Relaxed structures from a DFT study of Cd on Ga's site in Ga2O3 (C2/m)

They can include metastable forms and reference structures, such as a clean host or a free molecule. Learned potentials proposed many of the starting structures, and made any amorphous part.

A periodic cell (CdGa67O102, charge +1, net moment 2 μB), relaxed in HSE06:
170
Lattice="-3.3664 -4.563 -11.2802 -1.3865 -12.168 5.6401 -10.8923 6.084 -5.6401" pbc="T T T"
Ga -13.558 1.517 -15.257
O -13.094 -4.566 -13.486
O -13.109 -1.521 -13.486
O -13.088 1.525 -13.485
Ga -10.202 -3.048 -12.937
Ga -10.198 -0.011 -12.941
O -9.212 -4.568 -12.646
O -9.212 -1.529 -12.645
Ga -13.444 -6.083 -12.329
Ga -13.433 -3.045 -12.332
Ga -13.426 0.003 -12.329
O -11.544 -6.093 -11.641
O -5.408 -4.568 -11.641
O -11.55 -3.043 -11.645
O -11.543 -0.002 -11.646
O -13.61 -7.61 -10.921
O -7.455 -6.088 -10.943
O -13.607 -4.562 -10.927
O -7.465 -3.054 -10.911
O -13.601 -1.52 -10.921
Ga -11.725 -4.549 -10.25
Ga -11.725 -10.663 -10.249
Ga -11.731 -7.605 -10.238
Ga -5.564 -6.086 -10.244
Ga -5.572 -3.051 -10.232
Ga -11.715 -1.518 -10.232
Ga -11.718 1.518 -10.23
O -3.658 -6.086 -9.908
O -9.81 -4.549 -9.918
O -9.803 -1.522 -9.904
O -9.804 1.512 -9.915
O -9.794 -7.607 -9.838
Ga -8.824 -9.15 -9.712
Ga -8.824 -6.063 -9.711
Ga -8.809 -3.035 -9.614
Ga -8.819 -0.005 -9.606
O -12.05 -12.173 -9.074
O -12.076 -9.143 -9.105
O -5.919 -7.605 -9.084
O -12.079 -6.068 -9.105
O -5.924 -4.575 -9.072
O -12.056 -3.039 -9.076
O -5.91 -1.535 -9.069
O -12.054 0.001 -9.073
O -12.029 3.048 -9.079
O -8.211 -9.294 -7.94
O -8.219 -5.918 -7.939
O -8.356 -12.193 -7.836
O -8.358 -3.017 -7.835
O -8.347 0.014 -7.839
Ga -5.455 -13.69 -7.298
Ga -5.455 -10.653 -7.297
Ga -11.662 -9.168 -7.33
Ga -5.39 -7.604 -7.335
Ga -11.664 -6.043 -7.33
Ga -5.455 -4.559 -7.297
Ga -11.594 -3.032 -7.302
Ga -5.455 -1.524 -7.294
Ga -11.594 0.005 -7.299
Ga -11.585 3.044 -7.301
O -10.73 -7.605 -7.106
O -4.465 -12.17 -7.015
O -10.598 -10.641 -7.029
O -4.454 -9.139 -7.018
O -4.45 -6.071 -7.016
O -10.604 -4.567 -7.028
O -4.464 -3.043 -7.01
O -10.605 -1.515 -7.007
O -10.602 1.522 -7.009
O -10.599 4.565 -7.019
Ga -8.686 -13.723 -6.678
Cd -8.714 -7.604 -6.67
Ga -2.557 -3.042 -6.684
Ga -8.692 -1.488 -6.677
Ga -8.689 1.53 -6.675
Ga -8.702 -10.739 -6.619
Ga -8.708 -4.472 -6.621
O -6.797 -13.699 -5.997
O -6.79 -10.669 -5.991
O -12.947 -9.135 -5.998
O -6.7 -7.604 -5.977
O -12.95 -6.073 -5.997
O -6.791 -4.542 -5.994
O -6.798 -1.514 -5.998
O -6.797 1.524 -5.994
O -8.853 -12.199 -5.258
O -2.708 -4.564 -5.28
O -8.858 -3.008 -5.26
O -2.705 -1.52 -5.278
O -8.852 0.008 -5.272
O -8.849 3.043 -5.275
O -8.831 -9.257 -5.226
O -8.834 -5.949 -5.225
Ga -6.942 -12.192 -4.578
Ga -6.935 -9.165 -4.553
Ga -13.09 -7.603 -4.598
Ga -6.94 -6.048 -4.557
Ga -6.944 -3.019 -4.588
Ga -6.958 0.008 -4.587
Ga -6.959 3.039 -4.589
O -5.047 -15.219 -4.263
O -5.034 -12.178 -4.265
O -5.033 -9.134 -4.264
O -11.148 -7.601 -4.319
O -5.037 -6.085 -4.267
O -11.196 -4.544 -4.274
O -5.036 -3.037 -4.265
O -11.197 -1.507 -4.264
O -5.045 0.001 -4.267
O -11.187 1.524 -4.265
Ga -4.054 -13.701 -3.974
Ga -4.044 -10.659 -3.976
Ga -10.213 -9.14 -3.958
Ga -4.046 -7.609 -3.984
Ga -10.216 -6.059 -3.958
Ga -4.05 -4.56 -3.989
Ga -10.212 -3.025 -3.968
Ga -4.05 -1.515 -3.988
Ga -10.197 0.006 -3.977
Ga -10.191 3.042 -3.982
O -7.278 -10.673 -3.415
O -7.301 -7.605 -3.449
O -7.277 -4.535 -3.422
O -7.293 -1.514 -3.433
O -7.298 1.522 -3.429
O -3.586 -13.693 -2.202
O -3.592 -10.653 -2.2
O -9.738 -9.122 -2.197
O -3.596 -7.609 -2.208
O -9.736 -6.078 -2.198
O -3.59 -4.566 -2.218
O -9.737 -3.04 -2.202
O -3.584 -1.522 -2.217
O -3.588 1.509 -2.207
Ga -6.841 -7.603 -1.663
Ga -6.839 -1.521 -1.663
Ga -6.833 -10.652 -1.638
Ga -6.833 -4.554 -1.65
O -5.849 -12.176 -1.361
O -5.851 -9.123 -1.376
O -5.85 -6.082 -1.378
O -11.991 -4.562 -1.372
O -5.845 -3.035 -1.337
Ga -3.931 -6.09 -1.063
Ga -3.919 -3.043 -1.076
Ga -3.928 -0.007 -1.059
Ga -3.944 -12.172 -1.041
Ga -3.936 -9.128 -1.047
Ga -10.078 -7.601 -1.041
Ga -10.079 -4.557 -1.042
O -2.046 -9.122 -0.365
O -8.185 -7.604 -0.368
O -2.047 -6.081 -0.363
O -8.177 -4.556 -0.359
O -2.04 -3.043 -0.369
O -4.092 -4.561 0.334
O -4.102 -10.643 0.365
O -4.101 -7.601 0.364
O -10.242 -6.09 0.357
Ga -2.216 -7.603 1.045
Ga -2.201 -4.564 1.035
Ga -2.219 -10.638 1.052
O -6.433 -9.129 1.373
O -6.442 -6.102 1.359
Ga -5.444 -10.648 1.66
Ga -5.44 -7.616 1.665
O -2.525 -12.171 2.202
O -2.554 -9.119 2.208
O -2.567 -6.074 2.209
Ga -2.084 -12.167 3.982

A periodic cell (CdGa67O102, net moment 1 μB), relaxed in HSE06:
170
Lattice="-3.3664 -4.563 -11.2802 -1.3865 -12.168 5.6401 -10.8923 6.084 -5.6401" pbc="T T T"
Ga -13.559 1.516 -15.259
O -13.089 -4.57 -13.492
O -13.106 -1.522 -13.487
O -13.091 1.524 -13.486
Ga -10.204 -3.052 -12.941
Ga -10.206 -0.012 -12.942
O -9.209 -4.569 -12.663
O -9.218 -1.531 -12.647
Ga -13.434 -6.089 -12.337
Ga -13.436 -3.048 -12.335
Ga -13.436 0.002 -12.329
O -11.544 -6.095 -11.655
O -11.555 -3.04 -11.653
O -5.405 -4.563 -11.648
O -11.552 -0.005 -11.646
O -13.601 -7.611 -10.931
O -7.456 -6.084 -10.937
O -13.603 -4.563 -10.933
O -7.462 -3.049 -10.913
O -13.606 -1.521 -10.922
Ga -11.73 -10.665 -10.253
Ga -11.722 -4.549 -10.254
Ga -11.72 -7.603 -10.237
Ga -5.57 -6.084 -10.226
Ga -5.556 -3.042 -10.239
Ga -11.722 -1.516 -10.235
Ga -11.726 1.52 -10.228
O -9.818 -4.537 -9.953
O -9.793 -7.591 -9.853
O -3.653 -6.089 -9.914
O -9.811 -1.518 -9.912
O -9.815 1.509 -9.908
Ga -8.839 -9.138 -9.708
Ga -8.806 -6.038 -9.654
Ga -8.816 -3.033 -9.623
Ga -8.824 -0.005 -9.607
O -12.056 -12.178 -9.076
O -12.09 -9.151 -9.118
O -5.905 -7.606 -9.061
O -12.092 -6.063 -9.115
O -5.874 -4.553 -9.088
O -12.065 -3.035 -9.08
O -5.894 -1.526 -9.074
O -12.065 0.001 -9.072
O -12.041 3.049 -9.072
O -8.221 -9.302 -7.941
O -8.233 -5.879 -7.947
O -8.357 -2.99 -7.852
O -8.368 -12.187 -7.827
O -8.353 0.015 -7.84
Ga -5.449 -13.693 -7.299
Ga -5.448 -10.657 -7.293
Ga -11.688 -9.165 -7.333
Ga -5.411 -7.605 -7.288
Ga -11.668 -6.056 -7.333
Ga -5.458 -4.561 -7.306
Ga -11.598 -3.036 -7.305
Ga -5.452 -1.521 -7.297
Ga -11.602 0.004 -7.298
Ga -11.592 3.043 -7.296
O -10.795 -7.62 -7.092
O -4.455 -12.176 -7.02
O -10.616 -10.642 -7.029
O -4.447 -9.144 -7.022
O -4.448 -6.069 -7.019
O -10.62 -4.567 -7.033
O -4.464 -3.04 -7.011
O -10.613 -1.514 -7.01
O -10.608 1.521 -7.007
O -10.602 4.561 -7.017
Ga -8.689 -13.719 -6.674
Cd -8.718 -7.594 -6.704
Ga -8.685 -4.513 -6.701
Ga -2.565 -3.046 -6.677
Ga -8.695 -1.498 -6.68
Ga -8.692 1.527 -6.678
Ga -8.716 -10.728 -6.601
O -6.79 -13.698 -6
O -6.782 -10.682 -5.995
O -12.968 -9.15 -5.987
O -12.959 -6.066 -5.989
O -6.778 -4.533 -5.996
O -6.794 -1.509 -6.003
O -6.795 1.523 -5.999
O -6.651 -7.62 -5.908
O -8.855 -12.21 -5.255
O -2.718 -4.568 -5.275
O -8.854 -3.018 -5.284
O -2.71 -1.519 -5.274
O -8.852 0.005 -5.275
O -8.851 3.036 -5.275
O -8.829 -9.297 -5.213
O -8.828 -5.955 -5.227
Ga -6.932 -12.179 -4.581
Ga -6.932 -9.139 -4.575
Ga -13.088 -7.605 -4.598
Ga -6.933 -6.083 -4.584
Ga -6.95 -3.04 -4.604
Ga -6.956 -0.002 -4.594
Ga -6.962 3.035 -4.591
O -5.028 -15.211 -4.273
O -5.018 -12.18 -4.265
O -11.153 -7.608 -4.301
O -11.196 -4.553 -4.271
O -5.036 -3.035 -4.262
O -11.192 -1.516 -4.268
O -5.044 0.003 -4.266
O -11.185 1.518 -4.267
O -5.02 -9.144 -4.239
O -5.029 -6.08 -4.239
Ga -4.034 -13.699 -3.974
Ga -4.031 -10.66 -3.971
Ga -10.203 -9.148 -3.969
Ga -4.049 -7.61 -3.978
Ga -10.203 -6.068 -3.973
Ga -4.052 -4.557 -3.976
Ga -10.199 -3.038 -3.989
Ga -4.052 -1.515 -3.982
Ga -10.196 -0.001 -3.98
Ga -10.195 3.039 -3.981
O -7.257 -10.667 -3.419
O -7.314 -7.609 -3.425
O -7.272 -4.553 -3.433
O -7.291 -1.525 -3.44
O -7.298 1.515 -3.434
O -3.581 -13.695 -2.197
O -3.586 -10.655 -2.192
O -9.746 -9.127 -2.198
O -3.593 -7.607 -2.199
O -9.741 -6.083 -2.203
O -3.585 -4.559 -2.203
O -9.733 -3.046 -2.216
O -3.584 -1.521 -2.212
O -3.592 1.513 -2.204
Ga -6.839 -7.604 -1.657
Ga -6.832 -4.56 -1.664
Ga -6.834 -1.526 -1.668
Ga -6.827 -10.65 -1.644
O -5.845 -12.174 -1.358
O -5.848 -9.123 -1.359
O -5.847 -6.083 -1.365
O -11.986 -4.565 -1.376
O -5.844 -3.042 -1.347
Ga -3.93 -6.087 -1.055
Ga -10.073 -4.561 -1.051
Ga -3.922 -3.036 -1.057
Ga -3.942 -12.173 -1.034
Ga -3.935 -9.127 -1.042
Ga -10.08 -7.605 -1.048
Ga -3.927 -0.008 -1.05
O -2.048 -9.118 -0.362
O -8.188 -7.609 -0.365
O -2.049 -6.08 -0.356
O -8.175 -4.561 -0.369
O -2.041 -3.042 -0.356
O -4.093 -4.558 0.348
O -4.106 -10.637 0.372
O -4.102 -7.598 0.374
O -10.245 -6.097 0.351
Ga -2.213 -7.605 1.046
Ga -2.216 -10.643 1.05
Ga -2.204 -4.559 1.054
O -6.436 -9.125 1.38
O -6.448 -6.098 1.359
Ga -5.447 -10.644 1.665
Ga -5.444 -7.609 1.673
O -2.531 -12.173 2.204
O -2.553 -9.122 2.209
O -2.558 -6.08 2.212
Ga -2.082 -12.169 3.98

A periodic cell (CdGa67O102, charge -1), relaxed in HSE06:
170
Lattice="-3.3664 -4.563 -11.2802 -1.3865 -12.168 5.6401 -10.8923 6.084 -5.6401" pbc="T T T"
Ga -13.554 1.517 -15.257
O -13.094 -4.571 -13.494
O -13.109 -1.524 -13.487
O -13.092 1.523 -13.483
Ga -10.212 -3.054 -12.943
Ga -10.211 -0.013 -12.942
O -9.212 -4.568 -12.665
O -9.229 -1.536 -12.647
Ga -13.437 -6.092 -12.335
Ga -13.447 -3.049 -12.335
Ga -13.443 0.001 -12.326
O -11.545 -6.094 -11.658
O -11.564 -3.041 -11.657
O -5.402 -4.561 -11.647
O -11.56 -0.01 -11.646
O -13.594 -7.61 -10.929
O -7.454 -6.08 -10.933
O -13.608 -4.562 -10.931
O -7.465 -3.052 -10.907
O -13.616 -1.521 -10.921
Ga -11.726 -4.549 -10.255
Ga -11.725 -10.667 -10.249
Ga -11.702 -7.608 -10.231
Ga -5.569 -6.083 -10.221
Ga -5.551 -3.036 -10.241
Ga -11.725 -1.515 -10.239
Ga -11.726 1.523 -10.23
O -9.824 -4.537 -9.963
O -9.781 -7.606 -9.855
O -3.648 -6.086 -9.914
O -9.812 -1.517 -9.914
O -9.821 1.51 -9.902
Ga -8.81 -9.169 -9.644
Ga -8.811 -6.043 -9.648
Ga -8.82 -3.037 -9.615
Ga -8.815 0 -9.625
O -12.068 -12.183 -9.076
O -12.092 -9.153 -9.115
O -5.897 -7.603 -9.058
O -12.092 -6.061 -9.118
O -5.854 -4.545 -9.091
O -12.068 -3.032 -9.083
O -5.891 -1.521 -9.075
O -12.071 0.003 -9.078
O -12.048 3.051 -9.07
O -8.213 -9.381 -7.958
O -8.213 -5.832 -7.963
O -8.367 -12.226 -7.835
O -8.365 -2.986 -7.845
O -8.357 0.016 -7.849
Ga -5.448 -13.692 -7.298
Ga -5.46 -10.657 -7.302
Ga -11.676 -9.159 -7.329
Ga -5.427 -7.606 -7.274
Ga -11.676 -6.053 -7.331
Ga -5.46 -4.558 -7.305
Ga -11.598 -3.032 -7.308
Ga -5.449 -1.518 -7.3
Ga -11.603 0.007 -7.306
Ga -11.595 3.044 -7.296
O -10.824 -7.606 -7.067
O -4.455 -12.176 -7.018
O -10.629 -10.649 -7.026
O -4.453 -9.144 -7.025
O -4.45 -6.068 -7.024
O -10.628 -4.562 -7.033
O -4.459 -3.036 -7.013
O -10.615 -1.509 -7.017
O -10.611 1.522 -7.011
O -10.604 4.561 -7.012
Cd -8.7 -7.606 -6.787
Ga -8.696 -13.714 -6.666
Ga -8.688 -10.687 -6.678
Ga -8.687 -4.526 -6.686
Ga -2.562 -3.044 -6.674
Ga -8.696 -1.496 -6.683
Ga -8.694 1.527 -6.687
O -6.786 -13.709 -5.998
O -6.765 -10.7 -5.985
O -12.972 -9.153 -5.983
O -12.969 -6.055 -5.982
O -6.766 -4.514 -5.992
O -6.79 -1.499 -6.006
O -6.795 1.522 -6.001
O -6.635 -7.608 -5.882
O -8.851 -12.212 -5.269
O -2.723 -4.567 -5.273
O -8.848 -3.002 -5.282
O -2.708 -1.516 -5.27
O -8.854 0.008 -5.28
O -8.853 3.034 -5.277
O -8.82 -9.308 -5.202
O -8.82 -5.905 -5.206
Ga -6.939 -12.168 -4.591
Ga -6.953 -9.13 -4.584
Ga -13.08 -7.604 -4.597
Ga -6.957 -6.083 -4.586
Ga -6.946 -3.041 -4.602
Ga -6.956 -0.002 -4.599
Ga -6.966 3.035 -4.595
O -5.019 -15.208 -4.271
O -5.017 -12.183 -4.258
O -11.155 -7.606 -4.283
O -11.2 -4.554 -4.265
O -5.031 -3.026 -4.262
O -11.178 -1.527 -4.281
O -5.042 0.005 -4.263
O -11.181 1.521 -4.276
O -5.03 -9.143 -4.231
O -5.037 -6.072 -4.234
Ga -4.025 -13.696 -3.972
Ga -4.041 -10.657 -3.97
Ga -10.188 -9.148 -3.985
Ga -4.066 -7.605 -3.979
Ga -10.186 -6.066 -3.985
Ga -4.058 -4.554 -3.972
Ga -10.191 -3.047 -3.991
Ga -4.046 -1.51 -3.975
Ga -10.202 -0.004 -3.984
Ga -10.194 3.039 -3.981
O -7.25 -10.668 -3.414
O -7.325 -7.606 -3.413
O -7.254 -4.54 -3.421
O -7.289 -1.52 -3.442
O -7.303 1.513 -3.437
O -3.578 -13.691 -2.192
O -3.589 -10.651 -2.19
O -9.753 -9.128 -2.201
O -3.597 -7.604 -2.201
O -9.746 -6.082 -2.203
O -3.585 -4.553 -2.202
O -9.733 -3.047 -2.216
O -3.584 -1.521 -2.204
O -3.598 1.508 -2.197
Ga -6.839 -7.601 -1.654
Ga -6.822 -4.558 -1.653
Ga -6.835 -1.525 -1.669
Ga -6.825 -10.647 -1.644
O -5.843 -12.171 -1.351
O -5.848 -9.12 -1.352
O -5.842 -6.084 -1.368
O -11.984 -4.564 -1.372
O -5.841 -3.035 -1.344
Ga -10.079 -7.605 -1.056
Ga -10.068 -4.562 -1.051
Ga -3.943 -12.168 -1.029
Ga -3.937 -9.12 -1.04
Ga -3.929 -6.081 -1.048
Ga -3.924 -3.039 -1.042
Ga -3.928 -0.008 -1.041
O -2.049 -9.116 -0.364
O -8.193 -7.615 -0.368
O -2.047 -6.083 -0.369
O -8.176 -4.56 -0.371
O -2.038 -3.039 -0.352
O -4.091 -4.562 0.348
O -4.109 -10.632 0.378
O -4.1 -7.6 0.376
O -10.242 -6.097 0.353
Ga -2.202 -7.611 1.041
Ga -2.215 -10.645 1.054
Ga -2.21 -4.564 1.061
O -6.457 -6.112 1.328
O -6.443 -9.128 1.376
Ga -5.449 -10.64 1.672
Ga -5.448 -7.609 1.673
O -2.538 -12.174 2.209
O -2.547 -9.126 2.209
O -2.496 -6.1 2.192
Ga -2.08 -12.168 3.982

A periodic cell (CdGa67O102, charge +1, net moment 2 μB), relaxed in DD-r2SCAN (26.5% exact exchange):
170
Lattice="-3.3153 -4.5262 -11.2031 -1.3831 -12.0698 5.6015 -10.7797 6.0349 -5.6015" pbc="T T T"
Ga -13.394 1.502 -15.15
O -12.931 -4.532 -13.393
O -12.941 -1.507 -13.394
O -12.922 1.515 -13.394
Ga -10.079 -0.009 -12.855
Ga -10.089 -3.028 -12.845
O -9.098 -4.538 -12.56
O -9.104 -1.521 -12.554
Ga -13.292 -6.034 -12.242
Ga -13.28 -3.017 -12.249
Ga -13.267 0.005 -12.244
O -11.408 -6.05 -11.557
O -11.422 -3.018 -11.562
O -11.404 0 -11.561
O -5.333 -4.534 -11.548
O -13.472 -7.554 -10.851
O -7.359 -6.045 -10.894
O -13.467 -4.529 -10.859
O -13.454 -1.505 -10.851
O -7.383 -3.042 -10.831
Ga -11.612 -10.586 -10.187
Ga -11.623 -7.546 -10.164
Ga -5.492 -6.046 -10.164
Ga -11.616 -4.505 -10.181
Ga -5.51 -3.034 -10.156
Ga -11.592 -1.503 -10.16
Ga -11.589 1.509 -10.157
O -9.722 -4.495 -9.866
O -9.688 -7.546 -9.755
O -3.61 -6.037 -9.828
O -9.702 -1.511 -9.825
O -9.699 1.498 -9.845
Ga -8.75 -9.094 -9.744
Ga -8.752 -5.999 -9.748
Ga -8.708 -3.007 -9.533
Ga -8.724 -0.006 -9.529
O -11.965 -9.081 -9.055
O -11.971 -6.012 -9.053
O -11.933 -12.079 -9.011
O -5.867 -7.542 -8.993
O -5.896 -4.558 -8.993
O -11.943 -3.011 -9.01
O -5.845 -1.531 -8.998
O -11.935 0.003 -9.007
O -11.901 3.03 -9.013
O -8.123 -9.282 -7.962
O -8.13 -5.807 -7.963
O -8.269 -12.113 -7.767
O -8.272 -2.975 -7.768
O -8.247 0.022 -7.78
Ga -11.56 -9.089 -7.288
Ga -11.565 -6.001 -7.286
Ga -11.478 -3.011 -7.251
Ga -5.404 -13.58 -7.243
Ga -5.379 -10.57 -7.241
Ga -5.336 -7.54 -7.237
Ga -5.374 -4.517 -7.243
Ga -5.394 -1.507 -7.238
Ga -11.482 0.004 -7.244
Ga -11.462 3.019 -7.249
O -10.65 -7.544 -7.103
O -4.403 -12.078 -6.975
O -10.473 -10.546 -7.002
O -4.385 -9.067 -6.977
O -4.378 -6.016 -6.974
O -10.483 -4.541 -7.003
O -4.396 -3.011 -6.966
O -10.497 -1.502 -6.952
O -10.49 1.507 -6.957
O -10.485 4.529 -6.968
Ga -8.595 -13.627 -6.623
Cd -8.65 -7.545 -6.604
Ga -2.51 -3.016 -6.633
Ga -8.6 -1.46 -6.624
Ga -8.594 1.525 -6.627
Ga -8.614 -10.695 -6.526
Ga -8.623 -4.391 -6.528
O -6.712 -10.592 -5.963
O -6.713 -4.496 -5.971
O -6.717 1.513 -5.951
O -6.721 -13.596 -5.943
O -12.811 -9.065 -5.946
O -6.598 -7.543 -5.896
O -12.818 -6.016 -5.945
O -6.718 -1.497 -5.949
O -8.764 -12.131 -5.206
O -8.736 -9.242 -5.188
O -8.741 -5.842 -5.193
O -2.671 -4.525 -5.248
O -8.773 -2.952 -5.211
O -2.665 -1.505 -5.247
O -8.762 0.015 -5.236
O -8.761 3.017 -5.241
Ga -12.945 -7.537 -4.566
Ga -6.863 -6.025 -4.555
Ga -6.864 -2.994 -4.555
Ga -6.881 0.01 -4.558
Ga -6.888 3.011 -4.559
Ga -6.866 -12.096 -4.534
Ga -6.86 -9.069 -4.546
O -11.018 -7.535 -4.296
O -5.002 -15.107 -4.219
O -4.977 -12.087 -4.235
O -4.973 -9.068 -4.221
O -4.977 -6.032 -4.223
O -11.089 -4.497 -4.243
O -4.975 -3.01 -4.236
O -11.102 -1.48 -4.218
O -4.989 0.001 -4.232
O -11.08 1.515 -4.223
Ga -3.999 -7.55 -3.958
Ga -3.996 -4.525 -3.966
Ga -3.992 -1.5 -3.969
Ga -4.007 -13.599 -3.943
Ga -3.995 -10.578 -3.943
Ga -10.091 -9.072 -3.942
Ga -10.094 -5.996 -3.942
Ga -10.118 -2.988 -3.932
Ga -10.086 0.011 -3.945
Ga -10.081 3.018 -3.95
O -7.188 -10.585 -3.397
O -7.254 -7.543 -3.415
O -7.188 -4.501 -3.414
O -7.222 -1.5 -3.411
O -7.228 1.506 -3.403
O -3.53 -13.582 -2.187
O -3.542 -10.571 -2.18
O -9.642 -9.049 -2.185
O -3.546 -7.55 -2.192
O -9.636 -6.022 -2.188
O -3.528 -4.529 -2.21
O -9.628 -3.013 -2.186
O -3.525 -1.51 -2.212
O -3.54 1.492 -2.19
Ga -6.779 -7.538 -1.653
Ga -6.773 -4.517 -1.657
Ga -6.78 -1.512 -1.658
Ga -6.765 -10.56 -1.632
O -5.786 -12.075 -1.351
O -5.789 -9.043 -1.36
O -5.787 -6.027 -1.366
O -11.876 -4.522 -1.361
O -5.783 -3.012 -1.322
Ga -3.884 -6.044 -1.068
Ga -3.864 -3.021 -1.091
Ga -3.879 -0.011 -1.062
Ga -3.901 -12.074 -1.028
Ga -3.895 -9.055 -1.038
Ga -9.978 -7.539 -1.045
Ga -9.982 -4.52 -1.038
O -2.024 -9.046 -0.356
O -8.111 -7.546 -0.365
O -8.092 -4.517 -0.358
O -2.012 -3.017 -0.353
O -2.027 -6.029 -0.345
O -10.154 -6.042 0.345
O -4.047 -4.517 0.306
O -4.067 -10.552 0.364
O -4.069 -7.533 0.366
Ga -2.203 -10.548 1.048
Ga -2.211 -7.533 1.043
Ga -2.183 -4.517 1.04
O -6.402 -6.072 1.334
O -6.379 -9.057 1.373
Ga -5.392 -10.561 1.651
Ga -5.387 -7.561 1.668
O -2.508 -12.071 2.192
O -2.549 -9.038 2.198
O -2.593 -6.003 2.211
Ga -2.074 -12.068 3.959

A periodic cell (CdGa67O102, net moment 1 μB), relaxed in DD-r2SCAN (26.5% exact exchange):
170
Lattice="-3.3153 -4.5262 -11.2031 -1.3831 -12.0698 5.6015 -10.7797 6.0349 -5.6015" pbc="T T T"
Ga -13.404 1.503 -15.153
O -12.934 -4.531 -13.398
O -12.95 -1.508 -13.395
O -12.934 1.513 -13.394
Ga -10.093 -3.027 -12.852
Ga -10.091 -0.012 -12.856
O -9.098 -4.531 -12.577
O -9.109 -1.52 -12.56
Ga -13.283 -6.039 -12.25
Ga -13.285 -3.02 -12.248
Ga -13.286 0.004 -12.244
O -11.41 -6.048 -11.567
O -5.332 -4.526 -11.563
O -11.425 -3.014 -11.568
O -11.418 -0.002 -11.563
O -13.458 -7.549 -10.859
O -7.368 -6.037 -10.864
O -13.459 -4.526 -10.861
O -13.463 -1.505 -10.851
O -7.377 -3.028 -10.837
Ga -11.617 -10.585 -10.187
Ga -11.598 -7.541 -10.163
Ga -5.503 -6.033 -10.154
Ga -11.595 -4.512 -10.181
Ga -5.487 -3.017 -10.166
Ga -11.597 -1.505 -10.164
Ga -11.6 1.509 -10.158
O -9.711 -4.504 -9.882
O -9.683 -7.535 -9.764
O -3.606 -6.041 -9.843
O -9.706 -1.51 -9.838
O -9.705 1.498 -9.845
Ga -8.757 -9.08 -9.724
Ga -8.695 -5.987 -9.578
Ga -8.712 -3.013 -9.547
Ga -8.727 -0.007 -9.532
O -11.974 -9.081 -9.059
O -11.974 -6.013 -9.052
O -11.94 -12.083 -9.013
O -5.848 -7.546 -8.997
O -5.805 -4.514 -9.026
O -11.946 -3.01 -9.015
O -5.83 -1.515 -9.006
O -11.94 0.002 -9.009
O -11.916 3.028 -9.011
O -8.093 -9.29 -7.957
O -8.124 -5.812 -7.892
O -8.275 -12.104 -7.767
O -8.261 -2.963 -7.79
O -8.256 0.015 -7.782
Ga -11.58 -9.094 -7.286
Ga -11.552 -6.008 -7.282
Ga -5.404 -4.521 -7.255
Ga -11.484 -3.011 -7.252
Ga -5.394 -13.58 -7.248
Ga -5.379 -10.57 -7.239
Ga -5.356 -7.538 -7.233
Ga -5.393 -1.507 -7.242
Ga -11.485 0.004 -7.246
Ga -11.473 3.02 -7.248
O -10.689 -7.564 -7.06
O -4.398 -12.077 -6.976
O -10.491 -10.552 -7
O -4.389 -9.066 -6.978
O -4.393 -6.016 -6.975
O -10.51 -4.53 -6.984
O -4.407 -3.014 -6.965
O -10.504 -1.501 -6.959
O -10.496 1.509 -6.96
O -10.489 4.527 -6.973
Cd -8.634 -7.514 -6.667
Ga -8.596 -13.621 -6.623
Ga -8.592 -4.478 -6.639
Ga -2.529 -3.02 -6.63
Ga -8.603 -1.486 -6.627
Ga -8.598 1.517 -6.633
Ga -8.625 -10.677 -6.53
O -6.715 -13.587 -5.951
O -6.71 -10.599 -5.96
O -6.717 -1.49 -5.954
O -6.719 1.513 -5.956
O -12.834 -9.078 -5.941
O -6.578 -7.561 -5.866
O -12.826 -6.014 -5.943
O -6.696 -4.483 -5.946
O -8.767 -12.125 -5.21
O -8.741 -9.23 -5.203
O -8.736 -5.858 -5.17
O -2.687 -4.532 -5.243
O -8.768 -2.974 -5.244
O -2.676 -1.505 -5.242
O -8.763 0.01 -5.24
O -8.764 3.012 -5.245
Ga -6.864 -9.058 -4.554
Ga -12.953 -7.539 -4.568
Ga -6.879 -6.026 -4.555
Ga -6.879 -3.01 -4.569
Ga -6.884 0 -4.561
Ga -6.892 3.009 -4.564
Ga -6.858 -12.084 -4.542
O -11.037 -7.538 -4.273
O -4.974 -15.086 -4.241
O -4.965 -12.08 -4.234
O -4.97 -9.072 -4.209
O -4.986 -6.03 -4.207
O -11.096 -4.505 -4.23
O -4.982 -3.004 -4.228
O -11.094 -1.494 -4.224
O -4.991 0.004 -4.235
O -11.077 1.506 -4.23
Ga -10.091 -9.069 -3.954
Ga -4.008 -7.547 -3.956
Ga -4.01 -4.52 -3.956
Ga -10.098 -3.005 -3.96
Ga -3.999 -1.499 -3.956
Ga -10.086 0.001 -3.95
Ga -10.086 3.015 -3.953
Ga -3.984 -13.588 -3.945
Ga -3.98 -10.573 -3.942
Ga -10.09 -6.003 -3.946
O -7.19 -10.578 -3.4
O -7.255 -7.548 -3.402
O -7.194 -4.503 -3.404
O -7.222 -1.507 -3.41
O -7.233 1.504 -3.41
O -3.533 -13.583 -2.181
O -3.541 -10.567 -2.176
O -9.647 -9.054 -2.191
O -3.549 -7.546 -2.189
O -9.64 -6.028 -2.185
O -3.536 -4.522 -2.199
O -9.631 -3.018 -2.2
O -3.536 -1.506 -2.198
O -3.546 1.495 -2.187
Ga -6.771 -4.519 -1.654
Ga -6.769 -1.513 -1.652
Ga -6.766 -10.56 -1.637
Ga -6.779 -7.539 -1.648
O -5.785 -12.072 -1.353
O -5.79 -9.045 -1.353
O -5.788 -6.031 -1.355
O -11.873 -4.525 -1.368
O -5.782 -3.017 -1.325
Ga -3.886 -6.038 -1.062
Ga -3.875 -3.01 -1.061
Ga -3.901 -12.073 -1.025
Ga -3.897 -9.052 -1.034
Ga -9.983 -7.543 -1.049
Ga -9.978 -4.521 -1.043
Ga -3.887 -0.01 -1.037
O -2.031 -9.04 -0.353
O -8.113 -7.55 -0.363
O -8.092 -4.521 -0.359
O -2.017 -3.018 -0.351
O -2.028 -6.03 -0.345
O -10.157 -6.047 0.344
O -4.051 -4.522 0.32
O -4.072 -10.549 0.367
O -4.072 -7.532 0.369
Ga -2.203 -10.552 1.045
Ga -2.206 -7.537 1.042
Ga -2.184 -4.516 1.044
O -6.406 -6.066 1.34
O -6.383 -9.055 1.374
Ga -5.394 -10.559 1.656
Ga -5.393 -7.555 1.668
O -2.523 -12.072 2.19
O -2.553 -9.041 2.197
O -2.58 -6.013 2.209
Ga -2.076 -12.069 3.952
